Computed values

formula, case, method, remark, "core-level Cu 2p3/2 binding energy (from the Fermi level, calibrated to one measured line) [eV]", core-level Cu 2p3/2 binding-energy shift (relative to the substrate's own line) [eV]
bare Cu(111), "surface Cu atom (bonded to 9 Cu, and to C of the adsorbate; 0.1 Å above the adsorbate-free surface's top heavy atom; one of 2 alike) beside intact adsorbed CoCp(CO)2, coverage 1.14 per nm²", RPBE ΔSCF on r2SCAN+rVV10 geometries, "its lab check passed, but had no case like this", 933.13, 0.32